{"formula": "monoclinic HfO2", "sg": "P21/c, #14", "case": "Hf-site Zr next to Hf-site Zr, charge -1, spin 1/2, about C1 symmetry, nucleus: Hf with 7 O at 2.05 to 2.25 Å, 5.76 Å from the atom with the most spin", "xc": "hybrid DFT (HSE06)", "remark": "hardly checked against measurements for such a metal; the isotropic part lacks core polarization", "smallest-magnitude principal value of the ¹⁷⁷Hf hyperfine tensor [MHz]": 12.7, "hafnium-177 hyperfine interaction tensor eigenvalue with the middle absolute value [MHz]": 13.5, "largest-magnitude principal value of the ¹⁷⁷Hf hyperfine tensor [MHz]": 13.8}